Simulation summary

- Ni2PtPdHf4Si4 (space group Pm): DFT (LDA) E_form -0.89 eV/atom
- Ga3AlZn2Se4S4 (space group P222): DFT-PBEsol E_form -0.73 eV/atom
- SnCd4Ge3As8 (space group I-4m2): WC (remark: doubtful: it includes the strain energy of another functional's geometry) E_form 0.01 eV/atom
- GaNiPt (space group C2/m): optPBE-vdW (remark: doubtful: it includes the strain energy of another functional's geometry) E_form -0.43 eV/atom
- AlAg4Mg3 (space group I4/mmm): r2SCAN+SOC (remark: doubtful: it includes the strain energy of another functional's geometry) E_form -0.19 eV/atom
- TlHgF6 (space group P-1): r2SCAN+D3(BJ) (remark: doubtful: it includes the strain energy of another functional's geometry) E_form -1.55 eV/atom
- Ga3AlPd2Sc3 (space group P-6): MS-PBEl (remark: doubtful: it includes the strain energy of another functional's geometry) E_form -0.80 eV/atom
- AlAu6Pd2 (space group C2/m): PET-OMat-S (machine-learned potential) E_form -0.25 eV/atom
- Ni2CoSb (space group P4/mmm): DFT-r2SCAN E_form 0.04 eV/atom
- bismuth orthophosphate (space group Cmcm): PBEsol+D3(BJ) (remark: doubtful: it includes the strain energy of another functional's geometry) E_form -2.07 eV/atom; vs lab value: BiPO4 (monoclinic, P21/c): formation enthalpy -1173 kJ/mol
- Cd3ZnO8 (space group R-3): DFT-HSE06 E_form -0.60 eV/atom
- AlIn4P4Sb (space group Cm): DFT-r2SCAN E_form -0.35 eV/atom